With r2SCAN, quasi-harmonic to first order, we obtain for tetragonal WRe4Al4 [#139] a mean linear thermal expansion at 300 K by r2SCAN of 6.1 10⁻⁶/K, a mean linear thermal expansion from 300 to 1000 K by r2SCAN of 6.7 10⁻⁶/K, a mean Grüneisen parameter at 300 K by r2SCAN of 1.70 and a thermal pressure coefficient at 300 K by r2SCAN of 4.38 MPa/K.
Calculations on Li2FeRhO4 [Imma] (gap: HSE06, wavelength: 193, thickness: 500) with r2SCAN+U with independent particles and HSE06's gap yield an absorption coefficient at 193 nm of 101.81 per μm, a limiting solar efficiency of a film 500 nm thick of 13.1 % and an electronic permittivity by independent particles of 5.20.
Calculations on Li4Al3NbO8 [P63/mmc] (element: O) with r²SCAN yield a mean screening shift of O 1s of 2.12 eV.
Calculations on orthorhombic GaGeSi3As (104) [#19] with r²SCAN yield an ionization energy of 4.9 eV.